Simulation summary

| Formula | Space group | Method | Result | measured |
|---|---|---|---|---|
| monoclinic Mn2VF6 | C2/m | r2SCAN+U | density 4.24 g/cm³; energy above competing phases 23 meV/atom | - |
| Fe3IrSb8 | P2/m | DFT-r2SCAN | density 8.48 g/cm³; energy above competing phases 100 meV/atom; cohesive energy 3.49 eV/atom; states at Fermi level 0.27 per eV per atom | - |
| monoclinic CuTiF4 | P21/c | r2SCAN+rVV10 | density 4.19 g/cm³; energy above competing phases 246 meV/atom; cohesive energy 4.89 eV/atom | - |
| tetragonal thallium iodide | I4/m | r2SCAN+rVV10 | density 6.28 g/cm³; energy above competing phases 114 meV/atom; cohesive energy 2.51 eV/atom | TlI (Cmcm): cohesive energy 2.1 eV per atom; TlI (yellow rhombic, Cmcm): density 7.1 g/cm³ |